- clean W(110) surface, tetrakis(dimethylamido)hafnium adsorbed on a full inhibitor layer of isopropanol (bound by iPrOH → C3H7O* + ½ H2; 4.0 per nm²), lateral cell area 1.48 nm², under 10 Pa of gas: transition-state theory on r2SCAN+rVV10 (remark: not checked against measurements; with estimated vibrations) log10 θ_mol,eq (fractional, non-reactive) at 250 °C -9.0
- bare Mo(110), MoOCl4 adsorbed on a full inhibitor layer of aniline (bound by aniline → C6H6N* + ½ H2; 2.6 per nm²), 1.54 nm² cell, gas at 10 Pa: transition-state theory on rev-vdW-DF2//r2SCAN+rVV10 (remark: not checked against measurements; each molecule is taken to wait as the bound ion; the adsorbed precursor is ionized, so this holds only at about one per cell; with estimated vibrations) log10 θ_mol,eq (fractional, non-reactive) at 400 °C 0.0
- amorphous Ta2O5 with 4.7 OH per nm², tricarbonyl(trimethylenemethane)ruthenium adsorbed on a full inhibitor layer of acetylacetone (enol) (bound by Hacac + OH* → C5H7O2* + H2O; 3.1 per nm²), 1.27 nm² cell, gas at 10 Pa: transition-state theory on HSE06-D3(BJ)//r2SCAN+rVV10 (remark: not checked against measurements; one patch of a glass that a learned potential made; the slab has a lower form; with estimated vibrations) log10 θ_mol,eq (fractional, non-reactive) at 250 °C -7.4
- methyl-functionalized amorphous SiO2 (model of SiOCH) with 2.8 Si-CH3/nm² and 1.4 OH/nm², MoCl5 adsorbed on a full inhibitor layer of butylphosphonic acid (bound by BuPO3H2 + OH* → PC4H10O3* + H2O; 0.7 per nm²), lateral cell area 1.45 nm², under 10 Pa of gas: transition-state theory on r2SCAN+rVV10 (remark: not checked against measurements; one patch of a glass that a learned potential made; the slab may have a lower form; with estimated vibrations) log10 θ_mol,eq (fractional, non-reactive) at 400 °C -3.2